Zr4I5Br3 (No. 8); HSEsol; volume per atom 29 Å³/atom
K2BaO2 (P42/nmc); HSE; magnetization M 0.0 μ_B/atom
Ra2LaPaO6 (No. 225); HSE; volume per atom 19 Å³/atom
NaCaScO3 (No. 12); r²SCAN; formation energy per atom -3.1 eV per atom
La2ZrSeS4 (No. 55); r²SCAN+rVV10; magnetization M 0.0 μ_B/atom
Mn4FeCo3 (No. 129); r²SCAN; formation energy per atom -0.2 eV per atom
Ag2HgO2 (No. 88); r²SCAN; formation energy per atom -0.2 eV per atom
Sr2PbTiO6 (No. 14); DD-r²SCANH with spin-orbit coupling; calculated band gap E_g 3.7 eV